Compound; Space group; Method; Result
monoclinic K2Ni(CO3)2·4H2O; #14; r2SCAN+U+rVV10; "mean Bader charge (K) 0.88 e; mean Bader charge (Ni) 1.40 e; mean Bader charge (H) 0.64 e; mean Bader charge (C) 2.35 e; mean Bader charge (O) -1.30 e"
tetragonal Pd2Rh5Cr; #139; r2SCAN; "electrons per atom (filled shells, Cr 3d) 4.8; band centre from the Fermi level (filled shells, Cr 3d) -2.41 eV; electrons per atom (filled shells, Rh 4d) 8.2; band centre from the Fermi level (filled shells, Rh 4d) -2.93 eV; electrons per atom (filled shells, Pd 4d) 9.2; band centre from the Fermi level (filled shells, Pd 4d) -3.13 eV"
ZrCoSn; P-62m; r2SCAN; "states at the Fermi level per eV per atom of its element (Zr 4d) 0.30; states at the Fermi level per eV per atom of its element (Co 3d) 0.18; states at the Fermi level per eV per atom of its element (Sn 5s) 0.006; states at the Fermi level per eV per atom of its element (Sn 5p) 0.11"
rhombohedral Pt7Ca3B2; #166; r2SCAN; states at the Fermi level 0.19 per eV per atom
monoclinic U2CeLi3S6; #12; r2SCAN; "electrons per atom (filled shells, S 3p) 4.7; band centre from the Fermi level (filled shells, S 3p) -3.93 eV"
Rb2AgIrCl6; Fm-3m; r2SCAN+rVV10; "elastic constant (C11) 70.2 GPa; elastic constant (C12) 25.7 GPa; elastic constant (C44) 12.9 GPa"
Ta2Zn3Al3; Pmmm; r2SCAN; "absorption of a small sphere in water (400 to 700 nm) 13 μm²/μm³; absorption of a small sphere in water (700 to 1350 nm) 7.5 μm²/μm³"
monoclinic C3H4EuN4O3; #14; r2SCAN+rVV10; "energy above hull 79 meV/atom; cohesive energy 5.06 eV/atom; density 2.87 g/cm³"